DFT results

Li4NpO5 (I4/m) | DFT-PBEsol | magnetic moment: 0.10 μ_B/atom
Ag5Mn (Cmmm) | DFT-PBEsol | magnetic moment: 0.70 μ_B/atom